Simulation summary

A (010)-oriented surface of AsCaZn (space group C2/m) (10.5 Å film) was studied in HSE12s, where its ionization energy equals 3.59 eV.
Within SevenNet-0 (machine-learned potential), Co7Ge8Ir (space group R3) is found to have a shear modulus (Hill average) of 31.69 GPa, a Young's modulus (Hill average) of 88.40 GPa, a highest zone-centre vibration of the computed cell of 281.1 cm⁻¹, an energy of mixing from CoGe and IrGe in the P213 structure of -0.059 meV/atom, a Poisson's ratio (Hill average) of 0.395 and a longitudinal speed of sound in a polycrystal of 4.374 km/s.
Within r2SCAN+rVV10, P_N in AlNTi2 (space group P63/mmc) (1 in 8) is found to have a substitution energy of 3.71 eV.
Pb substituting for Ge in Ni2Ge (space group P63/mmc) (1 in 12) was studied in PET-OMat-S (machine-learned potential), where its substitution energy equals 1.99 eV.
A15 AlMo3 was studied in DFT-LDA, where its density of states within about 0.4 eV of the Fermi level equals 0.437 states/eV per atom.
Mn8MoV6W (space group Fmmm) was studied in DFT (PBEsol), where its density of states within about 0.4 eV of the Fermi level equals 0.790 states/eV per atom and its energy of mixing from V3WMn4 and V3MoMn4 in the Pmmm structure equals 0.283 meV/atom.
The (10-10) surface of Mg3RhPt2In3 (space group P-62m) (6.7 Å film) was studied in DFT (PBEsol), where its surface energy equals 1.25 J/m².
A (11-20)-oriented surface of BPt (space group P-3m1) (9.2 Å film) was studied in r2SCAN meta-GGA, where its density of states within about 0.2 eV of the Fermi level equals 0.263 states/eV per atom.